Computed values

an isolated pair of neutral Ne and Al atoms, lowest electronic state found, classical scattering by the repulsive part of the potential, by centre-of-mass energy by scalar-relativistic Hartree-Fock (remark: not checked against measurements) => transport cross section at 100 eV 2.23 Å², transport cross section at 300 eV 1.24 Å², transport cross section at 1000 eV 0.493 Å², transport cross section at 3000 eV 0.197 Å²
Zr–Mo pair (neutral atoms, isolated), lowest-energy electronic solution found, classical scattering integral over the repulsive part of the pair potential, energy as ECM by scalar-relativistic PBE0 (remark: not checked against measurements) => transport cross section at 100 eV 4.45 Å², transport cross section at 300 eV 2.99 Å², transport cross section at 1000 eV 1.71 Å², transport cross section at 3000 eV 0.891 Å²
an isolated pair of neutral He atoms, lowest electronic state found, classical scattering by the repulsive part of the potential, by centre-of-mass energy by scalar-relativistic CCSD(T) (remark: the same calculation in r2SCAN missed its lab check on noble gases' repulsion below 80 eV; less sure, as one determinant describes the pair poorly) => transport cross section at 100 eV 0.310 Å², transport cross section at 300 eV 0.0827 Å²
Se–Xe pair (neutral atoms, isolated), lowest-energy electronic solution found, classical scattering integral over the repulsive part of the pair potential, energy as ECM by scalar-relativistic CCSD(T) (remark: not checked against measurements) => transport cross section at 100 eV 5.35 Å², transport cross section at 300 eV 3.28 Å²